Calculated properties

| Formula | Space group | System | Theory | Result |
|---|---|---|---|---|
| zinc selenide ZnSe | - | - | r²SCAN | frequency of the highest optical mode at Γ in the computed cell 204.3 1/cm |
| Ga2AsSb | P3m1 | at 8 GPa | PET-OMAD-S (machine-learned potential) | lowest optical phonon frequency at Γ (imaginary shown as negative) 23.42 1/cm |